Simulation summary

Compound, Symmetry, Theory, Result
calcium silicon nitride (CaSiN₂), Pna2₁, DFT (r2SCAN), elastic tensor component C44 116 GPa; elastic tensor component C55 43.9 GPa; elastic tensor component C66 120 GPa
C₁₄H₁₂MnNO₃, P-1, r2SCAN+rVV10, elastic tensor component C44 6.4 GPa; elastic tensor component C55 3.9 GPa; elastic tensor component C66 6.0 GPa; elastic tensor component C14 0.2 GPa; elastic tensor component C15 0.1 GPa; elastic tensor component C16 0.2 GPa
Au2GeTe2, P21/c, r2SCAN+rVV10, elastic tensor component C46 0.2 GPa
Ag₂NiRhO₄, P2/m, r2SCAN+U, elastic tensor component C44 13.5 GPa; elastic tensor component C55 13.9 GPa; elastic tensor component C66 58.1 GPa; elastic tensor component C15 2.1 GPa; elastic tensor component C25 -1.4 GPa; elastic tensor component C35 -1.9 GPa
Hf6N5, C2/m, DFT (r2SCAN), elastic tensor component C44 137 GPa; elastic tensor component C55 155 GPa; elastic tensor component C66 134 GPa; elastic tensor component C15 -15.2 GPa; elastic tensor component C25 15.2 GPa; elastic tensor component C35 5.1 GPa
C₁₄H₁₄CdCl₂N₂O₄, P-1, r2SCAN+rVV10, elastic tensor component C24 -6.4 GPa; elastic tensor component C25 -4.4 GPa; elastic tensor component C26 1.9 GPa; elastic tensor component C34 -24.8 GPa; elastic tensor component C35 -6.6 GPa; elastic tensor component C36 2.3 GPa
CaCoPN, P4/nmm, DFT (r2SCAN), elastic tensor component C11 250 GPa; elastic tensor component C12 104 GPa; elastic tensor component C13 76.7 GPa; elastic tensor component C33 300 GPa; elastic tensor component C44 78.8 GPa; elastic tensor component C66 121 GPa
SrMg₂F₆, P-31m, DFT (r2SCAN), elastic tensor component C11 127 GPa; elastic tensor component C12 56.4 GPa; elastic tensor component C13 53.8 GPa; elastic tensor component C33 91.8 GPa; elastic tensor component C44 43.5 GPa; elastic tensor component C15 15.8 GPa
Mg₂CuZn₂, Cmc2₁, DFT (r2SCAN), elastic tensor component C11 151 GPa; elastic tensor component C12 29.9 GPa; elastic tensor component C13 51.2 GPa; elastic tensor component C22 117 GPa; elastic tensor component C23 41.3 GPa; elastic tensor component C33 106 GPa
C8H9NO2S, P-1, r2SCAN+rVV10, elastic tensor component C11 37.0 GPa; elastic tensor component C12 15.2 GPa; elastic tensor component C13 15.5 GPa; elastic tensor component C22 25.4 GPa; elastic tensor component C23 16.5 GPa; elastic tensor component C33 28.0 GPa
Ti₂Ga₃Al, Cmmm, DFT (r2SCAN), elastic tensor component C11 224 GPa; elastic tensor component C12 65.4 GPa; elastic tensor component C13 79.4 GPa; elastic tensor component C22 215 GPa; elastic tensor component C23 62.7 GPa; elastic tensor component C33 204 GPa
C₁₆H₁₂CdN₂O₈, P2/c, r2SCAN+rVV10, elastic tensor component C44 4.9 GPa; elastic tensor component C55 9.9 GPa; elastic tensor component C66 14.1 GPa; elastic tensor component C15 2.5 GPa; elastic tensor component C25 0.5 GPa; elastic tensor component C35 -2.7 GPa
beta-lithium metatitanate, -, DFT (r2SCAN), elastic tensor component C46 25.6 GPa
Ti₄RhPd, P4/mmm, DFT (r2SCAN), elastic tensor component C11 258 GPa; elastic tensor component C12 111 GPa; elastic tensor component C13 132 GPa; elastic tensor component C33 195 GPa; elastic tensor component C44 93.2 GPa; elastic tensor component C66 74.6 GPa
Ca₈Au₂N₃, C2/m, DFT (r2SCAN), elastic tensor component C44 24.8 GPa; elastic tensor component C55 26.6 GPa; elastic tensor component C66 2.3 GPa; elastic tensor component C15 5.6 GPa; elastic tensor component C25 0.1 GPa; elastic tensor component C35 -5.7 GPa
Ba2La2Si4O13, P-1, DFT (r2SCAN), elastic tensor component C24 5.3 GPa; elastic tensor component C25 4.8 GPa; elastic tensor component C26 8.1 GPa; elastic tensor component C34 1.9 GPa; elastic tensor component C35 -1.6 GPa; elastic tensor component C36 1.5 GPa